When an ordered monolayer of the alcohol C8H18O (R-OH → RO* + ½ H2, R = octyl) on bare Ta(110) is calculated with optB88-vdW on rev-vdW-DF2 geometries (remark: this kind of calculation missed its lab check), the packing density with the lowest energy per molecule (out of 3.72, 4.35 and 5.21) is 3.72 molecules/nm².
We ran optB88-vdW on rev-vdW-DF2 geometries on an ordered monolayer of the phosphonic acid C11H25O3P (R-PO(OH)2 → RPO3H* + ½ H2, R = undecyl) on clean nickel (111) surface (remark: this kind of calculation missed its lab check) and found that its packing density with the lowest energy per molecule (out of 3.21, 3.85 and 4.81) is 4.81 molecules/nm².
We ran BEEF-vdW on rev-vdW-DF2 geometries on an ordered monolayer of the sulfonic acid C18H38O3S (R-SO3H → RSO3* + ½ H2, R = octadecyl) on clean TiN(100) surface (remark: this kind of calculation missed its lab check) and found that its packing density with the lowest energy per molecule (out of 3.2, 3.74 and 4.48) is 3.20 molecules/nm².
When an ordered monolayer of the thiol C6HF5S (R-SH → RS* + ½ H2, R = pentafluorophenyl) on clean molybdenum (110) surface is calculated with optB88-vdW on rev-vdW-DF2 geometries (remark: this kind of calculation missed its lab check; at one density or more, a packing with broken molecules is lower, so the layer may not last), the packing density with the lowest energy per molecule (out of 2.86, 3.58 and 4.09) is 3.58 molecules/nm².
When an ordered monolayer of the alkyne C6H10 (R-C≡CH → RCC* + ½ H2, R = butyl) on clean gold (111) surface is calculated with optB88-vdW on rev-vdW-DF2 geometries (remark: this kind of calculation missed its lab check; without the herringbone reconstruction), the packing density with the lowest energy per molecule (out of 3.92, 4.58 and 5.49) is 3.92 molecules/nm².
When an ordered monolayer of the thiol C12H10S (R-SH → RS* + H*, R = biphenyl-4-yl, H* on a surface anion) on clean rutile TiO2 (110) surface is calculated with rev-vdW-DF2 (remark: this kind of calculation missed its lab check; sensitive to the slab's thickness; at one density or more, not every molecule is bonded to the surface; at one density or more, protons moved, so the layer isn't quite the equation's product), the packing density with the lowest energy per molecule (out of 2.61, 3.49 and 5.23) is 2.61 molecules/nm².
We ran r2SCAN+rVV10 on rev-vdW-DF2 geometries on an ordered monolayer of the phosphonic acid C6H7O3P (R-PO(OH)2 → RPO3H* + ½ H2, R = phenyl) on bare Ag(111) (remark: this kind of calculation missed its lab check) and found that its packing density with the lowest energy per molecule (out of 3.47, 3.97 and 4.63) is 4.63 molecules/nm².
We ran r2SCAN+rVV10 on rev-vdW-DF2 geometries on an ordered monolayer of the phosphonic acid C12H24F3O3P (R-PO(OH)2 → RPO3H* + ½ H2, R = 12,12,12-trifluorododecyl) on clean platinum (111) surface (remark: this kind of calculation missed its lab check; at one density or more, includes a rearrangement of the surface) and found that its packing density with the lowest energy per molecule (out of 3.75, 4.28 and 5) is 5.00 molecules/nm².
When an ordered monolayer of the aminosilane C16H21NSi (O-H* + R-SiMe2(NMe2) → O-SiMe2R* + HNMe2, R = biphenyl-4-yl) on OH-terminated 4H-SiC(0001), one OH per outermost Si atom is calculated with BEEF-vdW on rev-vdW-DF2 geometries (remark: this kind of calculation missed its lab check; on the hexagonally stacked one of this polytype's two terraces; at one density or more, the reference surface relaxed to a lower form), the packing density with the lowest energy per molecule (out of 2.04, 2.44 and 3.05) is 2.04 molecules/nm².
When an ordered monolayer of the amine C10H6F17N (R-NH2 → RNH2*, R = 1H,1H,2H,2H-perfluorodecyl) on clean rutile GeO2 (110) surface is calculated with BEEF-vdW on rev-vdW-DF2 geometries (remark: this kind of calculation missed its lab check; sensitive to the slab's thickness), the packing density with the lowest energy per molecule (out of 2.24, 2.8 and 3.74) is 2.24 molecules/nm².
When an ordered monolayer of the sulfonic acid C18H38O3S (R-SO3H → RSO3* + H*, R = octadecyl, H* on a surface anion) on clean AlN(10-10) surface is calculated with BEEF-vdW on rev-vdW-DF2 geometries (remark: this kind of calculation missed its lab check), the packing density with the lowest energy per molecule (out of 2.59, 3.24 and 4.32) is 3.24 molecules/nm².
We ran r2SCAN+rVV10 on rev-vdW-DF2 geometries on an ordered monolayer of the carboxylic acid C3H6O2 (R-COOH → RCOO* + ½ H2, R = ethyl) on clean aluminum (111) surface (remark: this kind of calculation missed its lab check) and found that its packing density with the lowest energy per molecule (out of 3.63, 4.15 and 4.84) is 4.84 molecules/nm².